Calculated properties

transition-state theory on rev-vdW-DF2//r2SCAN+rVV10 (no better than guessing on published processes) predicts that the initial uptake of (cyclopentadienyl)trimethoxohafnium with no inhibitor on bare Ru(0001) vs. a-HfO2 (6.7 OH/nm²) (precursor at 10 Pa) (remark: this method missed its lab check on sticking probabilities; first steps on ideal surfaces, not a film's selectivity; one patch of a glass that a learned potential made; this approach missed its lab check on selectivity; uptake on HfO2 may be too high; uptake on Ru(0001) may be too high) has an orders of magnitude by which uptake on Ru(0001) is faster than on HfO2 at 150 °C of 0.0, an orders of magnitude by which uptake on Ru(0001) is faster than on HfO2 at 250 °C of 0.0 and an orders of magnitude by which uptake on Ru(0001) is faster than on HfO2 at 350 °C of 0.1.